compound, system, functional, lowest zone-center optical phonon frequency (negative if imaginary) [cm⁻¹]
h-GaTe, +2.4% axial strain along [1-100] at fixed cross-section, r2SCAN+D3(BJ), 14.76